DFT results

r²SCAN gives a (113) slab of Ir3Pt19Cu2Si12 (iridium platinum copper silicide) (space group P-42m) an adsorption energy of whole CH4 in r2SCAN of -0.14 eV.

r²SCAN gives the zinc nitride fluoride (010) surface (space group Pna21) an adsorption energy of whole CH4 in r2SCAN of -0.16 eV.

r²SCAN gives the NaRhSi2O6 (110) surface (space group C2/c) an adsorption energy of whole CH4 in r2SCAN of -0.35 eV.

r²SCAN gives a (101) slab of ZnGa5HfN7 (zinc gallium hafnium nitride) (space group C222) an adsorption energy of whole CH4 in r2SCAN of -0.50 eV.

r²SCAN predicts that a (101) slab of ZnThN2 (zinc thorium nitride) (space group Pnma) has an adsorption energy of whole CH4 in r2SCAN of -0.16 eV.

r²SCAN gives a (110) slab of Sc-Co-Ga compound Sc2CoGa (space group P4/mmm) an adsorption energy of whole CH4 in r2SCAN of -0.15 eV.

r²SCAN gives the (130) surface of CaGa2O4 (space group Cmcm) an adsorption energy of whole CH4 in r2SCAN of -0.16 eV.

r²SCAN predicts that the (110) surface of YbCoGe2 (space group Cmcm) has an adsorption energy of whole CH4 in r2SCAN of -0.28 eV.

r²SCAN predicts that the (101) surface of Mg2ZnN2 (space group I4/mmm) has an adsorption energy of whole CH4 in r2SCAN of -0.13 eV.

r²SCAN gives a (001) slab of ZrVGe (zirconium vanadium germanide) (space group P4/nmm) an adsorption energy of whole CH4 in r2SCAN of -0.20 eV.

r²SCAN predicts that the (210) surface of FeB-type HfSi (space group Pnma) has an adsorption energy of whole CH4 in r2SCAN of -0.22 eV.

r²SCAN gives a (110) slab of Y-Ru-Cu compound Y2RuCu (space group Fm-3m) an adsorption energy of whole CH4 in r2SCAN of -0.15 eV.